DFT results

compound  symmetry  case  theory  remark  result
Ta2HfSi2  P4/mbm  neutral missing Ta atom, 30-atom cell, from the pure elements  r²SCAN  -  formation energy 3.01 eV
Au3Ni2Ti3  P-62m  Hg incorporated on the Au sublattice, 1 in 9  SG4  doubtful: it includes the strain energy of another functional's geometry  substitution energy 0.57 eV